formula  space group  theory  remark  energy relative to the composition-weighted average of LaSc2In3 and LaSc2Ga3 in their P4/mmm forms [meV atom⁻¹]
tetragonal La2Sc4In3Ga3  I4/mmm, tetragonal  WC  doubtful: it includes the strain energy of another functional's geometry  28.49
La2Sc4InGa5  I4/mmm  WC  doubtful: it includes the strain energy of another functional's geometry  13.14